## Li4ZnP2 (R3m)
a learned potential, Reuss's bound at 300 K, on a structure that the potential relaxed and DFT didn't results
Reuss bulk modulus at 300 K by a learned potential: 49.9 GPa

## Tb2Rh3In (R-3m)
a learned potential, Reuss's bound at 300 K, on a structure that the potential relaxed and DFT didn't results
Reuss bulk modulus at 300 K by a learned potential: 126.3 GPa

## MgF2 (P-31m)
PET-OMAD, Reuss's bound at 300 K (on a structure that the potential relaxed and DFT didn't) results
Reuss bulk modulus at 300 K by a learned potential: 93 GPa
lab value: MgF2 (rutile, P42/mnm): bulk modulus = 97.1 GPa (single crystal, 298 K, isothermal, pressure derivative fixed at 5.1, high-pressure X-ray diffraction)

## β-lithium metatitanate (C2/c)
a learned potential, Reuss's bound at 300 K, on a structure that the potential relaxed and DFT didn't results
Reuss bulk modulus at 300 K by a learned potential: 106.6 GPa